First-principles data

With LDA, we obtain for the (010) surface of GaIn₂N₂As (space group No. 44) (3.7 Å film) (remark: doubtful) a density of states within about 0.2 eV of the Fermi level of 0.052 states/eV per atom.